Computed values

Q: What does DFT-HSE06 give for WCo3AlCu in I4/mmm (remark: doubtful: it relaxed to a cell whose proportions differ from the given one's by over 8%)?
A: The formation energy is -0.10 eV per atom.

Q: What does DFT-HSE06 give for TaTi$_{3}$C$_{2}$N$_{2}$ in I4/mmm, no. 139?
A: The formation energy is -1.37 eV per atom.

Q: What does DFT (LDA) give for BaRh2GeAs in I4mm (remark: doubtful: it includes the strain energy of another functional's geometry)?
A: The formation energy is -0.80 eV per atom.

Q: What does DFT-HSE06 give for ScTi$_{3}$ in Cmcm, no. 63 (remark: doubtful: it includes the strain energy of another functional's geometry)?
A: The formation energy is 0.06 eV per atom.

Q: What does WC give for CaZn$_{2}$Al$_{2}$ in I4/mmm, no. 139?
A: The formation energy is -0.30 eV per atom.

Q: What does SG4 give for Ge$_{2}$BiInTe$_{5}$ in Cm, no. 8?
A: The formation energy is -0.12 eV per atom.

Task: estimate the PBEsol+D3(BJ) result for RbZnAs in P$\bar{6}$m2, no. 187.
Answer: formation energy -0.40 eV per atom

Q: What does vdW-DF-C09 give for Sn$_{3}$PbGe$_{2}$Si$_{2}$ in C2, no. 5 (remark: doubtful: it includes the strain energy of another functional's geometry)?
A: The formation energy is 0.15 eV per atom.

Task: estimate the r²SCAN+SOC result for TiRuCN in R-3m.
Answer: formation energy -0.37 eV per atom

Q: What does DFT-r2SCAN give for ordered In$_{0.125}$Ga$_{0.875}$Sb in R3m, no. 160?
A: The formation energy is -0.22 eV per atom.

Q: What does PET-OMAD-S (machine-learned potential) give for ZnAlSbS in R3m, no. 160?
A: The formation energy is -0.41 eV per atom.

Task: estimate the PET-OMat-S (machine-learned potential) result for CdMgS2 in Pmn21.
Answer: formation energy -1.03 eV per atom

Q: What does DFT-HSE06 give for CdGaAsSe in R3m, no. 160 (remark: doubtful: it includes the strain energy of another functional's geometry)?
A: The formation energy is -0.57 eV per atom.

Task: estimate the rev-vdW-DF2 result for Fe$_{2}$Ni$_{3}$Pt in P4/mmm, no. 123 (remark: doubtful: it includes the strain energy of another functional's geometry).
Answer: formation energy -0.03 eV per atom

Task: estimate the DFT-HSE06 result for Ta$_{2}$Ru in P4/mmm, no. 123 (remark: doubtful: it includes the strain energy of another functional's geometry).
Answer: formation energy -0.41 eV per atom

Task: estimate the DFT (LDA) result for CaAg$_{2}$In in Fm$\bar{3}$m, no. 225 (remark: doubtful: it includes the strain energy of another functional's geometry).
Answer: formation energy -0.32 eV per atom